DFT results

| Crystal | Symmetry | Case | Functional | Remark | Result |
|---|---|---|---|---|---|
| alpha-quartz GeO2 | P3121 | F on O's site next to interstitial H, charge 0, C1 symmetry, atom: the defect's F, with 1 Ge and 1 H as neighbours | r2SCAN meta-GGA | - | single-atom (Einstein) wavenumber (stiffest axis, with all other atoms held) 607 cm-1; single-atom (Einstein) wavenumber (middle axis, with all other atoms held) 272 cm-1; single-atom (Einstein) wavenumber (softest axis, with all other atoms held) 164 cm-1 |
| α-alumina | R-3c | C_O-C_O associate, charge +1, C1 symmetry, atom: the other of the defect's two C, with 1 C, 3 Al and 1 O as neighbours | r2SCAN meta-GGA | - | single-atom (Einstein) wavenumber (stiffest axis, with all other atoms held) 1114 cm-1; single-atom (Einstein) wavenumber (middle axis, with all other atoms held) 657 cm-1; single-atom (Einstein) wavenumber (softest axis, with all other atoms held) 489 cm-1 |
| 4H-SiC | P63mc | C on Si's site next to N on C's site, 4H polytype, charge 0, Cs symmetry, atom: the defect's C, with 3 C as neighbours | r2SCAN meta-GGA | - | single-atom (Einstein) wavenumber (stiffest axis, with all other atoms held) 788 cm-1; single-atom (Einstein) wavenumber (middle axis, with all other atoms held) 786 cm-1; single-atom (Einstein) wavenumber (softest axis, with all other atoms held) 474 cm-1 |
| HZO | Pc | Al_Hf-C_O associate, polar orthorhombic phase, Hf and Zr in alternate (001) planes, charge 0, at a 3-fold site of O, C1 symmetry, atom: the defect's C, with 1 O, 1 Al and 1 Zr as neighbours | r2SCAN meta-GGA | - | single-atom (Einstein) wavenumber (stiffest axis, with all other atoms held) 758 cm-1; single-atom (Einstein) wavenumber (middle axis, with all other atoms held) 589 cm-1; single-atom (Einstein) wavenumber (softest axis, with all other atoms held) 377 cm-1 |
| β-gallium oxide | C2/m | Li_Ga defect, charge +1, at a 4-fold site of Ga, Cs symmetry, atom: the defect's Li, with 4 O as neighbours | PBEsol at r2SCAN's lattice | the ground state's spin is unsure | single-atom (Einstein) wavenumber (stiffest axis, with all other atoms held) 494 cm-1 |
| C-type scandium oxide | - | Al_Sc-Zr_Sc associate, charge -1, C1 symmetry, atom: the defect's Al, with 6 O as neighbours | HSE06 at r2SCAN's lattice | - | single-atom (Einstein) wavenumber (stiffest axis, with all other atoms held, 80-site cell, one k-point) 433 cm-1 |
| α-quartz silica | - | Mg_Si-S_O associate, charge +2, C1 symmetry, atom: the defect's S, with 2 O and 1 Si as neighbours | r2SCAN meta-GGA | - | single-atom (Einstein) wavenumber (stiffest axis, with all other atoms held) 548 cm-1; single-atom (Einstein) wavenumber (middle axis, with all other atoms held) 508 cm-1; single-atom (Einstein) wavenumber (softest axis, with all other atoms held) 338 cm-1 |
| boron nitride | F-43m | C_B-Si_B associate, charge 0, Cs symmetry, atom: the defect's C, with 3 N and 1 Si as neighbours | HSE06 at r2SCAN's lattice | - | single-atom (Einstein) wavenumber (stiffest axis, with all other atoms held) 1010 cm-1 |
| zirconium silicate | I41/amd | V_O-H_i associate, charge +1, Cs symmetry, atom: the defect's H, with 1 Si and 1 Zr as neighbours | r2SCAN meta-GGA | the H fills the vacancy | single-atom (Einstein) wavenumber (stiffest axis, with all other atoms held) 2013 cm-1; single-atom (Einstein) wavenumber (middle axis, with all other atoms held) 959 cm-1; single-atom (Einstein) wavenumber (softest axis, with all other atoms held) 750 cm-1 |
| bixbyite indium oxide | Ia-3 | C_O-Ga_In associate, charge +4, C1 symmetry, atom: the defect's C, with 2 O and 1 Ga as neighbours | r2SCAN meta-GGA | the defect has a further local mode, which wasn't calculated | single-atom (Einstein) wavenumber (stiffest axis, with all other atoms held) 1228 cm-1; single-atom (Einstein) wavenumber (middle axis, with all other atoms held) 1146 cm-1; single-atom (Einstein) wavenumber (softest axis, with all other atoms held) 435 cm-1 |
| m-zirconia | - | F_O-Si_Zr associate, charge +1, at a 3-fold site of O, C1 symmetry, atom: the defect's F, with 2 Zr, 2 O and 1 Si as neighbours | r2SCAN meta-GGA | - | single-atom (Einstein) wavenumber (stiffest axis, with all other atoms held) 360 cm-1; single-atom (Einstein) wavenumber (middle axis, with all other atoms held) 338 cm-1; single-atom (Einstein) wavenumber (softest axis, with all other atoms held) 200 cm-1 |
| hexagonal lanthanum oxide | P-3m1 | Al_La-Al_La associate, charge 0, Ci but nearly C2h symmetry, atom: one of the defect's two Al, with 4 O and 1 Al as neighbours | r2SCAN meta-GGA | - | single-atom (Einstein) wavenumber (stiffest axis, with all other atoms held) 539 cm-1; single-atom (Einstein) wavenumber (middle axis, with all other atoms held) 527 cm-1; single-atom (Einstein) wavenumber (softest axis, with all other atoms held) 405 cm-1 |